Computed values

Compound & System & Method & Remark & Energy of the heaped or upright form less the flat-lying form [eV] \\
\hline
Sb4 cluster on H-terminated Si(111) (one H per top Si atom) & no reaction with the surface & r2SCAN+rVV10 & this method missed its lab check; the flat form isn't level & -1.67 \\
TiN(100)-supported W_5 cluster (bare support) & no reaction with the surface & r2SCAN+rVV10 & this method missed its lab check; the program warned about an electronic state & -0.76 \\
3-atom Al cluster supported on α-cristobalite SiO2(101) with a single-silanol density of 4.9 nm⁻² & no reaction with the surface & r2SCAN+rVV10 & this method missed its lab check; may include a change of the surface itself; rests on an intact structure that is metastable against reacting with the surface & -0.20 \\
Ir_2 cluster on monolayer MoS2 & no reaction with the surface & r2SCAN+rVV10 & this method missed its lab check; rests on an intact structure that is metastable against reacting with the surface & 0.68 \\